DFT results

Task: estimate the GGA-PBEsol result for LaNi3Si (P4mm).
Answer: cell volume per atom 15 Å³/atom

Task: estimate the r2SCAN+D4 result for CdZn<sub>2</sub>Se<sub>3</sub> (Cmc2<sub>1</sub>, No. 36).
Answer: cell volume per atom 24 Å³/atom

Q: What does DFT-LDA give for SiGe<sub>9</sub> (I-4m2, No. 119)?
A: The cell volume per atom is 22 Å³/atom.

Task: estimate the PET-MAD-S 1.6 (machine-learned potential) result for CaIn4Bi2 (C2/m).
Answer: cell volume per atom 29 Å³/atom